First-principles data

Task: estimate the transition-state theory on r²SCAN+rVV10 (no better than guessing on published processes) result for the initial uptake of (cyclopentadienyl)tris(dimethylamido)hafnium after the inhibitor trichloro(propyl)silane (100 Pa; a full layer wherever it stays) on bare tungsten(110) versus amorphous SiO2, OH coverage 4.1 nm⁻² (precursor pressure of 10 Pa) (remark: this method missed its lab check on sticking probabilities; first steps on ideal surfaces, not a film's selectivity; one patch of a glass that a learned potential made; the slab has a lower form; this approach missed its lab check on selectivity; uptake on W(110) is rough).
Answer: log10 of the W(110)/SiO2 uptake rate ratio at 150 °C -4.5 and log10 of the W(110)/SiO2 uptake rate ratio at 250 °C -5.7